* RhAg$_{5}$ (P4/mmm): SevenNet-l3i5 (machine-learned potential) B$_{0}$ 121 GPa
* CsLiSnBr$_{6}$ (P312): r2SCAN+D3(BJ) calculated bandgap energy 2.45 eV
* SiBr$_{2}$Cl (C2/m), at 1.5 GPa: HSE06+D3 lowest optical-branch frequency at the BZ center (negative for an imaginary mode) 23.26 cm^-1
* SrLiAs (P-6m2): optB88-vdW C$_{13}$ 8.57 GPa, C$_{33}$ 91.35 GPa, C$_{44}$ 18.59 GPa, ν$_{VRH}$ 0.209, polycrystalline longitudinal sound velocity 4.489 km/s, aggregate shear-wave velocity V$_{S}$ 2.723 km/s
* PbNb$_{2}$O$_{6}$ (C2/m), +3% biaxial strain in the (001) plane, other dimensions held: DFT (PBEsol) energy relative to the unstrained structure 20.52 meV/atom, mean in-plane normal stress in the tension-positive convention 7.048 GPa
* Ba$_{4}$PoTe$_{3}$ (Pm-3m): HSE12 calculated bandgap energy 2.48 eV
* LiSn$_{2}$Br$_{5}$ (P1): hybrid DFT (HSE06) calculated bandgap energy 2.44 eV
* ordered ZnCl$_{1.5}$Br$_{0.5}$ (Pmm2): HSE06+D3(BJ) B$_{0}$ 20 GPa
* LaScAu$_{2}$O$_{6}$ (P2/m): DFT (PBEsol) formation energy from the elements -1.74 eV/atom
* PbF2 (P42/mnm): hybrid DFT (HSE06) calculated minimum direct band gap 5.146 eV; vs measured: PbF2 (CaF2 type, Fm-3m): band gap = 5.0 eV (approximate)
* CsLi$_{2}$Sb (R-3m): DFT (PBEsol) B$_{0}$ 17 GPa
* Al$_{4}$SnSiTe$_{2}$ (I-4): PET-OMat-S (machine-learned potential) C$_{44}$ 30.24 GPa, ν$_{VRH}$ 0.275, polycrystalline longitudinal sound velocity 4.636 km/s, aggregate shear-wave velocity V$_{S}$ 2.583 km/s, Debye temperature from elastic constants 278.8 K
* Cu$_{4}$Si (I4/m), +0.75% uniaxial strain along [001]: HISS calculated bandgap energy 0.00 eV
* Cu$_{2}$CdSnS$_{2}$Se$_{2}$ (Fmm2): DFT (PBEsol) mean atomic volume 22.3 Å3/atom
* Cd$_{3}$Al$_{2}$GaSb$_{3}$Te$_{3}$ (Cm): DFT (PBEsol) polycrystalline longitudinal sound velocity 3.742 km/s, aggregate shear-wave velocity V$_{S}$ 1.989 km/s, Debye temperature from elastic constants 209.9 K
* CdZn$_{2}$Se$_{3}$ (Cc): PET-MAD-S 1.6 (machine-learned potential) mean atomic volume 24.6 Å3/atom
* emplectite CuBiS$_{2}$, at 1.5 GPa: DFT (PBEsol) calculated bandgap energy 0.42 eV; vs measured: CuBiS2 (Pnma) at ambient pressure: band gap = 1.65 eV (approximate value)
* Ti$_{5}$Zn (P4/mmm): DFT (LDA) mean density of states in a window of roughly ±0.2 eV centred on E$_{F}$ 1.487 states/eV per atom
* NiYSe (Amm2): SevenNet-0 (machine-learned potential) Debye temperature from elastic constants 273.9 K
* CsLiOsO4 (I-4): DFT (PBEsol) formation energy from the elements -1.40 eV/atom
* SrMgNI (P6$_{3}$mc): PET-OMAD-S (machine-learned potential) isotropic shear modulus μ (Hill approximation) 29.57 GPa, Young's modulus (Voigt–Reuss–Hill average) 75.71 GPa, C$_{11}$ 111.8 GPa, C$_{12}$ 43.31 GPa, C$_{13}$ 25.71 GPa, C$_{33}$ 105.9 GPa
* BaAuSn$_{3}$ (I4mm): vdW-DF3-opt2 formation energy from the elements -0.56 eV/atom
* YZnAsO (R-3m): MACE-MPA-0 (machine-learned potential) (remark: without LO-TO splitting) highest Γ-point phonon frequency 399 cm^-1
* B$_{2}$NAs (P-4m2), at 5 GPa: DFT (r2SCAN) mean atomic volume 9.4 Å3/atom